DFT results

compound & system & functional & remark & result \\
\hline
surface reaction HCN_ads → CH_ads + N_ads on NiSi(111), Ni/Si termination & - & RPBE//rev-vdW-DF2 & not checked against measurements & reaction energy relative to isolated adsorbed species, without coadsorbate interactions -0.05 eV \\
wurtzite AlN(0001) capacitor with shorted RuAl(110) electrodes & t = 8 cation planes, RuAl (CsCl type) strained to film, abrupt, single-domain, planes numbered along +P & r²SCAN+rVV10 & not checked against measurements; the electrode is strained by up to 6.2%; an electrode reconstructed & avg. cation Bader charge, cation plane no. 7 2.39 e; avg. cation Bader charge, cation plane no. 8 2.21 e \\